DFT results

When thermal ALD of Mo on Mo(111) from MoCl4, then H2O (doses: 10 Pa for 2 s then 100 Pa for 10 s, with 5 s purges) is calculated with a mean-field microkinetic model on optB88-vdW//rev-vdW-DF2 (worse than guessing on published processes) (remark: this model missed its lab check; saturation is unsure, as dense layers rebuild the surface; no growth of Mo, with solid MoCl2 favoured; that may be false, as this functional puts deposition too far uphill), the net Mo deposition per ALD cycle at 100 °C is 0.00 atoms/nm².